Simulation summary

| compound | case | functional | remark | core-level Cu 2p3/2 binding energy (from the Fermi level, calibrated to one measured line) [eV] | core-level Cu 2p3/2 binding-energy shift (relative to the substrate's own line) [eV] | initial-state part of the Cu 2p3/2 shift (relative to the substrate's own line) [eV] | final-state (screening) part of the Cu 2p3/2 shift (relative to the substrate's own line) [eV] |
|---|---|---|---|---|---|---|---|
| pristine Cu(111) | surface Cu atom (bonded to H and 9 Cu, and to Si of the adsorbate; level with the adsorbate-free surface's top heavy atom; one of 2 alike) beside intact adsorbed Si2H6, θ = 1.14 nm⁻² | r2SCAN ΔSCF on r2SCAN+rVV10 geometries | its lab check passed, but had no case like this; partly dissociated, with a bond stretched by over 18%; at best metastable, as a reacted form is lower | 933.23 | 0.43 | 0.54 | -0.11 |